Simulation summary

compound	symmetry	system	functional	result
La5Sn3Br	P63/mcm, #193	-	HSEsol	near-Fermi-level density of states (DOS, window half-width ≈ 0.4 eV) 0.661 states/eV per atom
Cs2PbPdCl6	Fm-3m, #225	neutral Cl vacancy, supercell size: 40 atoms, reference: pure elements	PBEsol	E_form 1.40 eV
La2Fe2SiGe3	Pm, #6	-	SevenNet-0 (machine-learned potential)	atomic volume 19.2 Å3/atom
KHS	Pmc21	P substituting for S (site 2 of 2), 1 in 8	GW (G₀W₀@r2SCAN)	theoretical energy separation between the highest filled and lowest empty states 3.569 eV
FeAuSb4	P2/m, #10	-	r2SCAN	near-Fermi-level density of states (DOS, window half-width ≈ 0.2 eV) 0.433 states/eV per atom
Mg2YGe2	I4/mmm, #139	-	r2SCAN+SOC	near-Fermi-level density of states (DOS, window half-width ≈ 0.4 eV) 0.382 states/eV per atom
Ta3MoGa2C2	P3m1, #156	(11-20) face, 6.2-Å-thick slab	r2SCAN	mean nearest-neighbour distance 2.215 Å; slab thickness between the outermost nuclei 4.760 Å; shortest interatomic distance d_min 1.995 Å
MoNi5	P-62m, #189	(10-10) face, 7.5-Å-thick slab	LDA	work function φ 4.99 eV